| Formula | Space group | Case | Functional | Calculated E_g [eV] | experimental value |
|---|---|---|---|---|---|
| cubic perovskite barium metatitanate | - | biaxial ε_∥ = +1.2%, (001) plane | PW91 | 1.7 | unstrained BaTiO3 (Pm-3m): band gap = 3.41 eV (thermal gap from high-temperature equilibrium conductivity (above 600 C), conductivity minimum vs PO2) |
| Nb3V2N5 | R-3m | at 2 GPa | PBE | 0.0 | - |
| bcc elemental tantalum | - | - | LDA (VWN) | 0.0 | band gap = 0 eV (a metal, no gap) |
| beta-Si3N4 | P63/m | started as P63 | PBE | 4.3 | Si3N4 (amorphous): band gap = 5.0 eV (approximate value) |